Au₄Al₃ (I4/mmm, #139) by optB86b-vdW => average DOS within approximately ±0.2 eV of the Fermi level 0.149 states/eV per atom